hybrid DFT (HSE06) predicts that the (La_{Hf} + Zr_{Hf}) complex in baddeleyite-type hafnium(IV) oxide (charge 0, spin 1/2, about C1 symmetry, nucleus: Hf with 7 O at 2.00 to 2.29 Å, 2.1 Å from the atom with the most spin) (remark: the isotropic part lacks core polarization) has a smallest-magnitude principal value of the ¹⁷⁷Hf hyperfine tensor of -21.4 MHz, a principal component of A(¹⁷⁷Hf) with the second-largest magnitude of -23.4 MHz and a ¹⁷⁷Hf A-tensor eigenvalue of largest magnitude of -25.8 MHz.
hybrid DFT (HSE06) predicts that the (B_{Si} + Y_{Hf}) complex in hafnon (hafnium(IV) silicate) (charge -1, spin 1/2, about Cs symmetry, nucleus: Hf with 8 O at 2.06 to 2.45 Å, 2.2 Å from the atom with the most spin) (remark: the isotropic part lacks core polarization) has a smallest-magnitude principal value of the ¹⁷⁷Hf hyperfine tensor of -32.6 MHz, a principal component of A(¹⁷⁷Hf) with the second-largest magnitude of -39.4 MHz and a ¹⁷⁷Hf A-tensor eigenvalue of largest magnitude of -43.4 MHz.